Calculated properties

all-amorphous SiO<sub>2</sub>-on-InGaZnO<sub>4</sub> stack, added N atom (bonded to 1 Si at 1.70 Å, 2 Zn at 1.95 to 2.20 Å and 1 In at 2.13 Å; 0.3 Å into the amorphous InGaZnO4 from the interface) at an O vacancy with 2 N in place of 2 O beside it (charge 0; 1.0 Å into the amorphous InGaZnO4 from the interface) in a stack by PBEsol ΔSCF on HSE06 geometries (remark: atoms' shifts narrowly missed their lab check; one small model of the interface; includes a wider rearrangement of the stack) → N 1s core-level binding energy referenced to the a-InGaZnO<sub>4</sub> VBM (calibrated against one experimental line) 395.01 eV